Simulation summary

[PBE] Al5P3Sb2 [I-4m2]: effective mass of electrons = 0.25 mₑ
[PW91] fluorite-type platinum dialuminide(110) slab, slab thickness = 10.5 Å (remark: doubtful: it includes the strain energy of another functional's geometry): surface energy per unit area = 1.31 J/m2
[PBE+D3] wurtzite zinc(II) sulfide(10-10) slab [#186], slab thickness = 9.8 Å: calculated minimum direct band gap = 2.369 eV [measured: bulk ZnS (2H, P63mc): band gap 3.91 eV (2 K, gap at Gamma)]
[r2SCAN] HfTiC2 [R-3m], (10-10) surface, 3.7 Å film (remark: doubtful: it includes the strain energy of another functional's geometry): surface energy per unit area = 3.04 J/m2
[CHGNet 0.3.0 (machine-learned potential)] Ti2FeNi3O8 [#12]: speed of sound (shear waves, polycrystal) = 2.327 km s⁻¹, elastic Debye temperature θ_D = 353.0 K
[MACE-MPA-0 (machine-learned potential)] RuIrCo3 [#107] (remark: without LO-TO splitting): highest optical phonon frequency at Γ = 214 cm^-1
[PBE] MgZnTe2(11-20) slab [#156], slab thickness = 11.2 Å: electron affinity = 3.53 eV
[PBEsol] Bi2Sb4Se2Te7 [#1], Sn_Bi center (next to 2 Se and 4 Te), 1 of 4 replaced: calculated E_gap (HOMO-LUMO) = 0.000 eV